Computed values

1. rhombohedral Li3NbSeTe3 [R3m]: DFT-PBEsol mean atomic volume 25.4 Å³ per atom
2. CaIn2O4 [P21/m]: DFT-r2SCAN (remark: without LO-TO splitting) maximum zone-center phonon frequency (no LO-TO splitting) 582 cm⁻¹
3. CuCd2InS4 [I-42m]: DFT-HSE06 mean atomic volume 23.5 Å³ per atom
4. monoclinic As2BiCd3Sb3Sn3 [Cm]: HISS mean atomic volume 32.6 Å³ per atom